According to DFT (r2SCAN), MnTiO4 (space group P21212) has a mean atomic volume of 9.6 A^3/atom.
At the DFT (r2SCAN) level, BaBeO2 (space group R-3c, #167) shows a mean atomic volume of 15.3 A^3/atom.